Calculated properties

With PBE0, we obtain for Ga(In)-Si(In) in bixbyite diindium trioxide (space group Ia3̄, #206) a charge-state transition level (2+/1+) referenced to the VBM of 1.03 eV.
Calculations on a Sn(Al) center in CuAlSnSe₄ (space group I4̄, #82) with r2SCAN+rVV10 with HSE06 band edges yield a charge-state transition level (1+/1−) referenced to the VBM of 1.40 eV and a charge-state transition level (1+/1−) under the CBM of 0.19 eV.